Q: What does hybrid DFT (HSE06) give for interstitial carbon near the interface between amorphous Al2O3 and the underlying amorphous InGaZn4O7 (on the amorphous InGaZn4O7 side of interface 1 at 1.8 Å, 3 O neighbours in the +4 state and 1 O + 2 Zn in the 0 state) (remark: one site in one model; one charge is only metastable; the glass itself may hold the carrier; not converged with the cell's size; its depth differs with its charge; this method missed its lab check; includes rebonding)?
A: The unrelaxed trap level (+3 → +4, initial-state geometry) above the valence band top of amorphous InGaZn4O7 is 0.65 eV, the Franck-Condon shift in the final state of the +3 → +4 charge transition is 2.59 eV and the configuration coordinate displacement ΔQ for the +4/+3 transition is 4.6 amu^½ Å.

Q: What does hybrid DFT (HSE06) give for N substituting for O near the a-HfO2/a-InGaZn4O7 interface (2.9 Å deep in the a-InGaZn4O7 layer measured from interface 2, bonded to 1 Ga and 3 Zn) (remark: one site in one model; a metastable level; the glass itself may hold the carrier; includes a wider rearrangement of the stack; not converged with the cell's size; its depth differs with its charge; this method missed its lab check; includes rebonding)?
A: The unrelaxed trap level (0 → +1, initial-state geometry) above the valence band top of amorphous InGaZn4O7 is 0.20 eV, the Franck-Condon shift in the final state of the 0 → +1 charge transition is 2.14 eV and the configuration coordinate displacement ΔQ for the +1/0 transition is 26.3 amu^½ Å.